{"compound": "hexagonal Sn", "space_group": "P63/mmc", "system": "(11-20) plane strained biaxially by +1.6%", "method": "PET-MAD-S 1.6 (machine-learned potential)", "strain energy [meV atom⁻¹]": 4.170, "⟨σ∥⟩ (tension positive) [GPa]": 1.134}
{"compound": "SnCSi6", "space_group": "P-42m", "system": "+2.25% uniaxial strain along [001]", "method": "SevenNet-l3i5 (machine-learned potential)", "strain energy [meV atom⁻¹]": 1.963, "σ (uniaxial, tension positive) [GPa]": 1.505}
{"compound": "rhombohedral SnGeSTe", "space_group": "R3m", "system": "(0001) plane strained biaxially by -3.6%", "method": "rev-vdW-DF2", "strain energy [meV atom⁻¹]": 17.68, "⟨σ∥⟩ (tension positive) [GPa]": -2.864}
{"compound": "cubic SnZrSrBaO6", "space_group": "F-43m", "system": "(001) plane strained biaxially by -2%", "method": "rigid-ion Morse (force field)", "strain energy [meV atom⁻¹]": 13.64, "⟨σ∥⟩ (tension positive) [GPa]": -8.087}
{"compound": "PdSeO3", "system": "sheet, -1.5% biaxial strain in its plane", "method": "DFT-PBEsol", "strain energy [meV atom⁻¹]": 1.155, "avg. in-plane σ2D (tension > 0) [N/m]": -0.360}
{"compound": "tetragonal Zn7S5Se2", "space_group": "I-4m2", "system": "sheared by +3.38% between the [001] and [100] axes", "method": "Stillinger-Weber (force field)", "strain energy [meV atom⁻¹]": 2.438, "shear component of the stress tensor [GPa]": 1.147}
{"compound": "YReRu2Si2", "space_group": "Cmmm", "system": "+2% uniaxial strain along [100]", "method": "DFT-PBE", "strain energy [meV atom⁻¹]": 4.811, "σ (uniaxial, tension positive) [GPa]": 4.827}
{"compound": "cubic barium zirconium titanium oxide (Ba2ZrTiO6)", "space_group": "Fm-3m", "system": "uniaxially strained by -3.6% along [001], zero transverse strain", "method": "DFT-PBEsol", "strain energy [meV atom⁻¹]": 20.18, "σ (uniaxial, tension positive) [GPa]": -13.92}